Calculated properties

wurtzite AlN [P63mc], Na migration by the interstitial mechanism, path: the lowest for long-range travel within one plane, charge +1
functional: r²SCAN
remark: depends on the cell's size; not checked against measurements
lowest eigenvalue of the saddle-point elastic dipole tensor relative to the orientation-averaged ground state (positive for lattice expansion): -0.8 eV
middle eigenvalue of ΔP = P_saddle − ⟨P_ground state⟩, with ⟨ ⟩ the average over orientations (positive for lattice expansion): -0.6 eV
ΔP_max, largest principal elastic dipole of the transition state after subtracting the orientation-averaged ground-state dipole (positive for dilatation of the crystal): 16.1 eV